Task: estimate the PBEsol result for the (10-11) rhombohedral Pd2Te3 surface (space group R-3c) (11.5 Å thick layer).
Answer: vacuum work function 4.97 eV

Task: estimate the r2SCAN result for a (110) film of CuAl5 (about 9 Å thick ({111} on the underlying cubic axes), with Mg for the outermost Al).
Answer: vacuum work function 3.77 eV

Q: What does AM05 give for the (10-11) rhombohedral Au2Pd surface (space group R-3m) (13.5 Å thick layer)?
A: The vacuum work function is 5.03 eV.

Task: estimate the PBEsol result for the (101) surface of Mg5Au3 (space group I4/mcm) (11.9 Å film).
Answer: vacuum work function 3.84 eV

Q: What does r2SCAN give for the (010) surface of Ni2AlP (space group P21/c) (8.2 Å film)?
A: The vacuum work function is 4.72 eV.

Q: What does r2SCAN+rVV10 give for the (100) tetragonal OsThSi3 surface (space group I4mm) (12.6 Å thick layer)?
A: The vacuum work function is 4.24 eV.

Task: estimate the r2SCAN+SOC result for the (110) surface of Ti2WRu (space group P4/mmm) (10.9 Å film).
Answer: vacuum work function 4.52 eV

Q: What does PBEsol give for the (110) surface of Sc2NO (space group C2/c) (9.5 Å film)?
A: The vacuum work function is 3.30 eV.

Q: What does PBEsol give for the (11-20) rhombohedral Ru5Mo2 surface (space group R-3m) (5.4 Å thick layer)?
A: The vacuum work function is 4.50 eV.

Q: What does rMS-RPBEl give for the (100) tetragonal NiRuMo2 surface (space group I4/mmm) (3.8 Å thick layer)?
A: The vacuum work function is 4.17 eV.

Task: estimate the PBEsol result for the (100) monoclinic Ni4MnGe surface (space group C2/m) (7.5 Å thick layer).
Answer: vacuum work function 4.59 eV

Task: estimate the rVV10 result for a sheet of monoclinic In3BiTe6 (space group P21/m) (2 layers thick).
Answer: vacuum work function 4.63 eV

Q: What does HSE06 give for the (10-11) hexagonal SnV surface (space group P6/mmm) (7.6 Å thick layer)?
A: The vacuum work function is 4.36 eV.

Q: What does r2SCAN+rVV10+SOC give for the (001) orthorhombic YGeBi surface (space group Cmcm) (12.4 Å thick layer)?
A: The vacuum work function is 3.77 eV.

Task: estimate the LDA result for the (100) tetragonal AlZn2Mg2 surface (space group P4/mbm) (16.5 Å thick layer).
Answer: vacuum work function 3.93 eV

Q: What does GAM give for the (010) monoclinic Ga5ZnAg6 surface (space group C2/m) (4.4 Å thick layer)?
A: The vacuum work function is 4.34 eV.

Task: estimate the r2SCAN result for the (10-10) trigonal Ni2CoFe surface (space group P-3m1) (6.4 Å thick layer).
Answer: vacuum work function 4.90 eV

Task: estimate the SOGGA result for the (100) orthorhombic NiCo3SiGe surface (space group Pmn21) (5.5 Å thick layer).
Answer: vacuum work function 4.86 eV

Q: What does PBEsol give for the (100) monoclinic MoV6 surface (space group C2/m) (4.4 Å thick layer)?
A: The vacuum work function is 3.89 eV.

Q: What does HSE06 give for the (0001) rhombohedral Mo4Ta3 surface (space group R-3m) (19.5 Å thick layer)?
A: The vacuum work function is 3.88 eV.

Q: What does optB88-vdW give for the (10-10) hexagonal WTaGe surface (space group P-62m) (18.3 Å thick layer)?
A: The vacuum work function is 4.74 eV.

Task: estimate the rVV10 result for a sheet of InSb2Se (space group R3m) (3 layers) (remark: doubtful).
Answer: vacuum work function 5.42 eV

Task: estimate the PBEsol result for the (110) surface of PtPS (space group P213) (8.2 Å film).
Answer: vacuum work function 5.26 eV

Task: estimate the r2SCAN+rVV10 result for the (10-10) hexagonal Ni3Pd3Ge2Si surface (space group P-62m) (21.5 Å thick layer).
Answer: vacuum work function 4.75 eV